## Ag_6 cluster on H-terminated 4H-SiC(0001) (one H per top-layer Si atom), lowest form found, unreacted with the surface
rev-vdW-DF2 results
remark: the same calculation in r2SCAN+rVV10 missed its lab check; a larger cell may hold a lower, longer shape
binding energy per atom against isolated adatoms (positive if bound): 1.33 eV
energy to detach one atom as an isolated adatom: 2.17 eV
energy per atom relative to the bulk metal: 1.19 eV
binding energy per atom against free atoms (positive if bound): 1.58 eV
energy to split into adsorbed clusters of 4 and 2 atoms: 1.80 eV
energy to split into adsorbed clusters of 3 and 3 atoms: 2.73 eV

## amorphous InGaZnO₄ with a low mass density of 5.53 g cm⁻³, 96 O atoms, defect-free, quenched sample 7
DFT-r2SCAN results
remark: not checked against measurements; a learned potential made the glass
mean initial-state O 1s binding-energy shift (of the 3 bonded to 1 In and 3 Zn, relative to the mean of all): 0.12 eV

## a single Mo adatom at a close-packed step of Cu(100)
r2SCAN+rVV10 results
remark: the adatom is metastable, as it's lower once it enters or rearranges the surface
distance to the nearest Cu atom (at the step's foot): 2.61 Å
Bader charge (at the step's foot): 0.43 e
magnitude of its Hirshfeld spin moment (at the step's foot): 3.67 μB

## clean W(110), reaction Hf(NMe2)4 → C8H23HfN4* + H* (by C-H scission; Hf(NMe2)4 = tetrakis(dimethylamido)hafnium) at a full inhibitor layer of 3-hexyne (bound by hexyne → C6H9* + ½ H2; 3.4 per nm²), 1.48 nm² cell
r2SCAN+rVV10 results
remark: not checked against measurements; a product has no bond to the surface, and might desorb
reaction energy (from the separated reactants to the adsorbed products): 0.12 eV

## cubic diamond (C), oxygen substitutional, charge -1, spin 1/2, about Cs symmetry, nucleus: C with 4 C at 1.49 to 1.55 Å, 1.49 Å from the atom with the most spin
DFT-HSE06 results
isotropic ¹³C hyperfine coupling a: -20.2 MHz
axial ¹³C hyperfine coupling b (A∥ = a + 2b): 0.98 MHz
net spin on the atom (in its Voronoi cell): -0.005 electrons
net s spin on the atom (in its PAW sphere): -0.003 electrons
net p spin on the atom (in its PAW sphere): -0.014 electrons

## 2nd TS of Nb-O scission in Nb₂O₅ wet etching (etchant H₃PO₄, water solvent, cluster model NbO(OH)₂-ONbO(OH)₂), 3 further explicit waters, etchant at 1 mol/L, a path on which the metal first binds the new group; at this point: H transfer
B3LYP-D4/C-PCM results
Nb-O distance (bond to the leaving group): 1.947 Å
magnitude of the imaginary frequency: 328 cm-1

## amorphous InGaZnO_x (In/Ga/Zn molar ratio 2/1/1), hydroxyl's H at interstitial H (charge +1)
LAK on r2SCAN geometries results
remark: such values missed their lab check, which had only other elements; a learned potential made the glass; some sites aren't minima in HSE06; some sites include a lasting rearrangement of the glass
size of the quadrupole coupling C_Q of ²H (mean over the 4 sites where its O is bonded to 1 In, 1 Ga and 1 Zn): 0.161 MHz

## amorphous In-Ga oxide (In:Ga = 1:2), O atom (bonded to 1 In and 2 Ga; 3.22 Å from the defect) (the higher in coupling of 2 such) at an O vacancy holding one H (charge +1; as H on metal; the missing O was bonded to 1 In and 2 Ga; nearest metals Ga at 1.9 Å, Ga at 2.0 Å, In at 2.3 Å, In at 3.3 Å and Ga at 3.5 Å)
DFT-r2SCAN results
remark: such values missed their lab check; a learned potential made the glass
quadrupole coupling C_Q of ¹⁷O: 4.58 MHz
field-gradient asymmetry η: 0.73